tetragonal Rb₂SeI₂Cl₄ [I4/m]
functional: r2SCAN+rVV10
electron density of states mass: 1.1 m_e
effective density of conduction states at 300 K: 2.9e+19 per cm³
distance to the next conduction band: 1.22 eV
hole mass: 1.6 m_e
hole density of states mass: 2.5 m_e
effective density of valence states at 300 K: 9.9e+19 per cm³

monoclinic C₁₄H₁₂FNO₂ [Pc]
functional: r2SCAN+rVV10
electron density of states mass: 15 m_e
effective density of conduction states at 300 K: 1.5e+21 per cm³
distance to the next conduction band: 0.00 eV
hole mass: 14 m_e
hole density of states mass: 9.1 m_e
effective density of valence states at 300 K: 6.9e+20 per cm³

monoclinic Ba₂ThBe₂As₄ [C2/m]
functional: r2SCAN+rVV10
electron density of states mass: 0.39 m_e
effective density of conduction states at 300 K: 6.2e+18 per cm³
distance to the next conduction band: 1.24 eV
hole mass: 0.51 m_e
hole density of states mass: 1.3 m_e
effective density of valence states at 300 K: 3.7e+19 per cm³

monoclinic KBaAsS₃ [P2₁/c]
functional: r2SCAN+rVV10
electron density of states mass: 4.5 m_e
effective density of conduction states at 300 K: 2.4e+20 per cm³
distance to the next conduction band: 0.00 eV
hole mass: 2.0 m_e
hole density of states mass: 2.9 m_e
effective density of valence states at 300 K: 1.2e+20 per cm³

tetragonal Ba₂CaCu₂ZnO₆ [P4/mmm]
functional: r2SCAN meta-GGA
electron density of states mass: 2.3 m_e
effective density of conduction states at 300 K: 8.9e+19 per cm³
distance to the next conduction band of its spin: 0.00 eV
hole mass: 0.48 m_e
hole density of states mass: 2.8 m_e
effective density of valence states at 300 K: 1.2e+20 per cm³

hexagonal Li₆BeO₄ [P6₃mc]
functional: r2SCAN meta-GGA
electron density of states mass: 1.0 m_e
effective density of conduction states at 300 K: 2.6e+19 per cm³
distance to the next conduction band: 1.47 eV
hole mass: 3.5 m_e
hole density of states mass: 6.4 m_e
effective density of valence states at 300 K: 4.1e+20 per cm³

triclinic CuMgMn₄O₈ [P1]
functional: r2SCAN+U
electron density of states mass: 0.56 m_e
effective density of conduction states at 300 K: 1e+19 per cm³
distance to the next conduction band of its spin: 1.12 eV
distance to the conduction bottom of the other spin: 0.82 eV
hole mass: 3.3 m_e
hole density of states mass: 3.7 m_e

orthorhombic BeSnAsP [I2₁2₁2₁]
functional: r2SCAN meta-GGA
electron density of states mass: 0.72 m_e
effective density of conduction states at 300 K: 1.5e+19 per cm³
distance to the next conduction band: 0.09 eV
hole mass: 0.33 m_e
hole density of states mass: 0.33 m_e
effective density of valence states at 300 K: 4.8e+18 per cm³

monoclinic HoPtF₇ [P2₁/c]
functional: r2SCAN meta-GGA
electron density of states mass: 8.6 m_e
effective density of conduction states at 300 K: 6.3e+20 per cm³
distance to the next conduction band: 0.00 eV
hole mass: 7.6 m_e
hole density of states mass: 13 m_e
effective density of valence states at 300 K: 1.2e+21 per cm³

monoclinic Tl₂HgSiF₆ [C2/m]
functional: r2SCAN meta-GGA
electron density of states mass: 1.5 m_e
effective density of conduction states at 300 K: 4.8e+19 per cm³
distance to the next conduction band: 0.62 eV
hole mass: 0.97 m_e
hole density of states mass: 2.1 m_e
effective density of valence states at 300 K: 7.6e+19 per cm³

orthorhombic AgSnAsS₄ [Imma]
functional: r2SCAN meta-GGA
electron density of states mass: 0.35 m_e
effective density of conduction states at 300 K: 5.2e+18 per cm³
distance to the next conduction band: 0.16 eV
hole mass: 1.4 m_e
hole density of states mass: 4.7 m_e
effective density of valence states at 300 K: 2.6e+20 per cm³

CoMnP4O12 [C2/c]
functional: r2SCAN+U
electron density of states mass: 21 m_e
effective density of conduction states at 300 K: 2.4e+21 per cm³
distance to the next conduction band of its spin: 0.00 eV
hole density of states mass: 17 m_e
effective density of valence states at 300 K: 1.8e+21 per cm³
distance to the next valence band of its spin: 0.00 eV

orthorhombic Bi₂GaTaO₇ [Imma]
functional: r2SCAN meta-GGA
electron density of states mass: 0.53 m_e
effective density of conduction states at 300 K: 9.7e+18 per cm³
distance to the next conduction band: 0.64 eV
hole mass: 4.5 m_e
hole density of states mass: 8.3 m_e
effective density of valence states at 300 K: 6e+20 per cm³

HgCdSe2 [Cm]
functional: r2SCAN+rVV10
electron density of states mass: 0.029 m_e
effective density of conduction states at 300 K: 1.2e+17 per cm³
distance to the next conduction band: 1.72 eV
hole mass: 0.71 m_e
hole density of states mass: 1.5 m_e
effective density of valence states at 300 K: 4.5e+19 per cm³

orthorhombic K₂CoSe₂ [Ibam]
functional: r2SCAN+rVV10
electron density of states mass: 19 m_e
effective density of conduction states at 300 K: 2e+21 per cm³
distance to the next conduction band of its spin: 0.01 eV
hole mass: 3.2 m_e
hole density of states mass: 7.4 m_e
effective density of valence states at 300 K: 5.1e+20 per cm³

orthorhombic yttrium sesquiselenide [Fddd]
functional: r2SCAN+rVV10
electron density of states mass: 0.90 m_e
effective density of conduction states at 300 K: 2.2e+19 per cm³
distance to the next conduction band: 0.00 eV
hole mass: 0.88 m_e
hole density of states mass: 1.3 m_e
effective density of valence states at 300 K: 3.8e+19 per cm³

LiCeOS [P4/nmm]
functional: r2SCAN meta-GGA
electron density of states mass: 3.8 m_e
effective density of conduction states at 300 K: 1.9e+20 per cm³
distance to the next conduction band of its spin: 0.00 eV
hole mass: 47 m_e
hole density of states mass: 18 m_e
effective density of valence states at 300 K: 1.9e+21 per cm³

monoclinic Mg(VO)₂(PO₄)₂ [C2]
functional: r2SCAN+U
electron density of states mass: 9.4 m_e
effective density of conduction states at 300 K: 7.3e+20 per cm³
distance to the next conduction band of its spin: 0.00 eV
distance to the conduction bottom of the other spin: 0.71 eV
hole mass: 5.9 m_e
hole density of states mass: 3.7 m_e

monoclinic Rb₂YBiS₄ [P2/m]
functional: r2SCAN+rVV10
electron density of states mass: 0.59 m_e
effective density of conduction states at 300 K: 1.1e+19 per cm³
distance to the next conduction band: 0.42 eV
hole mass: 0.80 m_e
hole density of states mass: 1.4 m_e
effective density of valence states at 300 K: 4e+19 per cm³

triclinic C₃₂H₃₀Fe₂N₄O₂ [P1̄]
functional: r2SCAN+rVV10
electron density of states mass: 13 m_e
effective density of conduction states at 300 K: 1.2e+21 per cm³
distance to the next conduction band: 0.01 eV
hole density of states mass: 21 m_e
effective density of valence states at 300 K: 2.4e+21 per cm³
distance to the next valence band: 0.00 eV

Rb3As [P63/mmc]
functional: r2SCAN+rVV10
electron density of states mass: 0.14 m_e
effective density of conduction states at 300 K: 1.3e+18 per cm³
distance to the next conduction band: 2.23 eV
hole mass: 2.5 m_e
hole density of states mass: 5.1 m_e
effective density of valence states at 300 K: 2.9e+20 per cm³

monoclinic Zn₂AsPO₇ [Cm]
functional: r2SCAN meta-GGA
electron density of states mass: 0.40 m_e
effective density of conduction states at 300 K: 6.3e+18 per cm³
distance to the next conduction band: 3.82 eV
hole mass: 1.6 m_e
hole density of states mass: 2.0 m_e
effective density of valence states at 300 K: 6.9e+19 per cm³

monoclinic Cu₂Mg₁₁O₁₃ [C2/m]
functional: r2SCAN meta-GGA
electron density of states mass: 12 m_e
effective density of conduction states at 300 K: 1e+21 per cm³
distance to the next conduction band of its spin: 0.00 eV
hole mass: 7.0 m_e
hole density of states mass: 7.9 m_e
effective density of valence states at 300 K: 5.5e+20 per cm³

monoclinic K₂Cu₃RhF₁₂ [C2]
functional: r2SCAN meta-GGA
electron density of states mass: 8.3 m_e
effective density of conduction states at 300 K: 6e+20 per cm³
distance to the next conduction band of its spin: 0.80 eV
hole mass: 37 m_e
hole density of states mass: 18 m_e
effective density of valence states at 300 K: 2e+21 per cm³